Calculated properties

compound  symmetry  system  theory  electron effective mass [m_e]  experiment
MgSn$_3$O$_4$  P4mm  -  LAK  0.49  -
β-Si3N4  P63/m  at 15 GPa  WC  0.49  Si3N4 (amorphous): electron mass 0.5 m_e (film, approximate value)